Simulation summary

Q: What does RPBE//rev-vdW-DF2 give for SiH3SiHSiH3 adsorbed on Si-terminated TaSi2(10-12) with 11.8 × 10¹⁴ atoms/cm² of predeposited Si (1.53 nm² cell) (remark: the same calculation in rev-vdW-DF2 missed its lab check on clean surfaces; an adsorbate has partly split; an adsorbed state may be short-lived)?
A: The coverage-induced change in adsorption energy from the clean surface (positive if weaker) is -0.06 eV.

Q: What does optB88-vdW//rev-vdW-DF2 give for atomic H adsorbed on Ni/Si-terminated NiSi(111) precovered with 1.3 (EtCp) per nm² (1.54 nm² cell) (remark: the same calculation in rev-vdW-DF2 missed its lab check on clean surfaces; the clean surface's cell may differ in width)?
A: The coverage-induced change in adsorption energy from the clean surface (positive if weaker) is -0.02 eV.

Q: What does RPBE//rev-vdW-DF2 give for N2 adsorbed on Ir(111) precovered with 1.9 (EtCp) per nm² (1.61 nm² cell) (remark: the same calculation in rev-vdW-DF2 missed its lab check on clean surfaces; the clean surface's cell may differ in width)?
A: The coverage-induced change in adsorption energy from the clean surface (positive if weaker) is 0.40 eV.

Task: estimate the r2SCAN+rVV10//rev-vdW-DF2 result for SiCl4 adsorbed on Ni-terminated δ-Ni2Si(100) (axes b < a < c) precovered with 15.3 Si per nm² (1.05 nm² cell) (remark: the same calculation in rev-vdW-DF2 missed its lab check on clean surfaces; it binds differently on the clean surface).
Answer: coverage-induced change in adsorption energy from the clean surface (positive if weaker) 0.67 eV

Task: estimate the RPBE//rev-vdW-DF2 result for SiHI2/CoSi2(111) (Si termination, PF3 precoverage 1.8 nm⁻²) (1.12 nm² cell) (remark: the same calculation in rev-vdW-DF2 missed its lab check on clean surfaces; an adsorbed state may be short-lived).
Answer: coverage-induced change in adsorption energy from the clean surface (positive if weaker) 0.11 eV

Q: What does RPBE//rev-vdW-DF2 give for CHOH on Ru(0001) at an initial Cp coverage of 1.3 nm⁻² (1.59 nm² cell) (remark: the same calculation in rev-vdW-DF2 missed its lab check on clean surfaces; an adsorbed state may be short-lived; the clean surface's cell may differ in width)?
A: The coverage-induced change in adsorption energy from the clean surface (positive if weaker) is 0.09 eV.

Q: What does rev-vdW-DF2 give for HCHO on EtCp-precovered Rh(111) (1.9 EtCp/nm²) (1.57 nm² cell) (remark: this method missed its lab check on clean surfaces; the clean surface's cell may differ in width)?
A: The coverage-induced change in adsorption energy from the clean surface (positive if weaker) is 0.11 eV.

Q: What does r2SCAN+rVV10//rev-vdW-DF2 give for H2(ads) on PhEt/Mo(321) (PhEt coverage 1.8 nm⁻²) (1.67 nm² cell, PhEt: ethylbenzene) (remark: the same calculation in rev-vdW-DF2 missed its lab check on clean surfaces; it may split as it lands; the clean surface's cell may differ in width)?
A: The coverage-induced change in adsorption energy from the clean surface (positive if weaker) is 0.15 eV.

Q: What does r2SCAN+rVV10//rev-vdW-DF2 give for AlH(CH3)* on F-precovered Al-terminated γ-TiAl(110) (17.5 F per nm²) (1.37 nm² cell) (remark: the same calculation in rev-vdW-DF2 missed its lab check on clean surfaces; the surface itself rearranges; the layer rearranges into a lower form than its reference; the search may have missed a lower arrangement of the layer; may include a further rebuilding of the surface; the slab's lower magnetic state isn't used; it binds differently on the clean surface)?
A: The coverage-induced change in adsorption energy from the clean surface (positive if weaker) is 0.55 eV.

Task: estimate the rev-vdW-DF2 result for Cu(Me-amd) adsorbed on Al-terminated θ-CuAl2(001) precovered with 6.8 CH3 per nm² (1.46 nm² cell, Me-amd: N,N'-dimethylacetamidinate) (remark: this method missed its lab check on clean surfaces; the surface itself rearranges; the layer rearranges into a higher form than its reference, and a lower one may exist; an adsorbed state may be short-lived).
Answer: coverage-induced change in adsorption energy from the clean surface (positive if weaker) 0.92 eV

Task: estimate the RPBE//rev-vdW-DF2 result for MoCl4 adsorbed on the silicon-terminated (112) face of tetragonal MoSi2 already covered with 5.6 iodine atoms per square nanometer (1.24 nm² cell) (remark: the same calculation in rev-vdW-DF2 missed its lab check on clean surfaces; the surface itself rearranges; the layer rearranges into a higher form than its reference, and a lower one may exist; it may split as it lands; the search may have missed a lower arrangement of the layer).
Answer: coverage-induced change in adsorption energy from the clean surface (positive if weaker) 3.36 eV

Q: What does r2SCAN+rVV10//rev-vdW-DF2 give for SiH3CH3 on Si-terminated Mo3Si(110) with 5.9 I atoms per nm² preadsorbed (1.35 nm² cell) (remark: the same calculation in rev-vdW-DF2 missed its lab check on clean surfaces; it binds differently on the clean surface)?
A: The coverage-induced change in adsorption energy from the clean surface (positive if weaker) is 1.31 eV.

Task: estimate the r2SCAN+rVV10//rev-vdW-DF2 result for PtCl2(CO)2 on the Si-terminated PtSi(011) surface (axes b < a < c) with a precoverage of 5.7 I per nm² (1.58 nm² cell) (remark: the same calculation in rev-vdW-DF2 missed its lab check on clean surfaces; the surface itself rearranges; it may split as it lands; a pose with a barely broken bond is lower; an adsorbed state may be short-lived; the clean surface was searched harder than the layer; it binds differently on the clean surface).
Answer: coverage-induced change in adsorption energy from the clean surface (positive if weaker) 1.41 eV

Task: estimate the rev-vdW-DF2 result for Nb(CH3)3Cl2 adsorbed on Si-terminated NbSi2(10-12) precovered with 6.5 CH3 per nm² (1.53 nm² cell) (remark: this method missed its lab check on clean surfaces; the surface itself rearranges; may include a further rebuilding of the surface; it binds differently on the clean surface).
Answer: coverage-induced change in adsorption energy from the clean surface (positive if weaker) 1.18 eV

Q: What does r2SCAN+rVV10//rev-vdW-DF2 give for Si2H6 adsorbed on Si-terminated IrSi(011) (axes b < a < c) precovered with 4.4 PF3 per nm² (1.57 nm² cell) (remark: the same calculation in rev-vdW-DF2 missed its lab check on clean surfaces; an adsorbed state may be short-lived; it may split as it lands; it binds differently on the clean surface)?
A: The coverage-induced change in adsorption energy from the clean surface (positive if weaker) is 0.17 eV.

Task: estimate the RPBE//rev-vdW-DF2 result for Al(CH3)3 adsorbed on Al-terminated Al3Ti(110) precovered with 3.6 N(CH3)2 per nm² (1.4 nm² cell) (remark: the same calculation in rev-vdW-DF2 missed its lab check on clean surfaces; an adsorbed state may be short-lived; it may split as it lands; it binds differently on the clean surface).
Answer: coverage-induced change in adsorption energy from the clean surface (positive if weaker) 0.31 eV

Q: What does RPBE//rev-vdW-DF2 give for Sc(Me-amd)3 adsorbed on Al/Sc-terminated Al3Sc(111) precovered with 2.0 Me-amd per nm² (2.03 nm² cell, Me-amd: N,N'-dimethylacetamidinate) (remark: the same calculation in rev-vdW-DF2 missed its lab check on clean surfaces; it binds differently on the clean surface)?
A: The coverage-induced change in adsorption energy from the clean surface (positive if weaker) is 0.29 eV.

Q: What does r2SCAN+rVV10//rev-vdW-DF2 give for the Ni(CO)4 adsorbate on the NiAl(110) slab with mixed Al–Ni termination and a pre-existing Al adlayer of 12.8 atoms/nm² (0.94 nm² cell) (remark: the same calculation in rev-vdW-DF2 missed its lab check on clean surfaces; the surface itself rearranges; an adsorbed state may be short-lived; the clean surface was searched harder than the layer)?
A: The coverage-induced change in adsorption energy from the clean surface (positive if weaker) is 1.36 eV.

Q: What does r2SCAN+rVV10//rev-vdW-DF2 give for adsorbed WOCl4 on the Si-terminated tetragonal-phase WSi2(112) slab with a preadsorbed N(CH3)2 coverage of 3.2 nm⁻² (1.24 nm² cell) (remark: the same calculation in rev-vdW-DF2 missed its lab check on clean surfaces; an adsorbed state may be short-lived)?
A: The coverage-induced change in adsorption energy from the clean surface (positive if weaker) is 0.11 eV.

Task: estimate the rev-vdW-DF2 result for SiH2I2 adsorbed on Si-terminated MnP-type RhSi(011) (axes b < a < c) precovered with 12.6 Si per nm² (1.58 nm² cell) (remark: this method missed its lab check on clean surfaces; an adsorbed state may be short-lived; it may split as it lands; the search may have missed a lower arrangement of the layer; it binds differently on the clean surface).
Answer: coverage-induced change in adsorption energy from the clean surface (positive if weaker) 0.13 eV

Q: What does RPBE//rev-vdW-DF2 give for Si2Cl6 adsorbed on Si-terminated C54-TiSi2(111) precovered with 1.7 C6H6 per nm² (1.82 nm² cell) (remark: the same calculation in rev-vdW-DF2 missed its lab check on clean surfaces; the clean surface's cell may differ in width)?
A: The coverage-induced change in adsorption energy from the clean surface (positive if weaker) is 0.08 eV.

Task: estimate the r2SCAN+rVV10//rev-vdW-DF2 result for SiHI2 adsorbed on Co/Si-terminated CoSi(100) precovered with 1.9 (EtCp) per nm² (1.56 nm² cell) (remark: the same calculation in rev-vdW-DF2 missed its lab check on clean surfaces; the slab's lower magnetic state isn't used; the clean surface's cell may differ in width).
Answer: coverage-induced change in adsorption energy from the clean surface (positive if weaker) 0.54 eV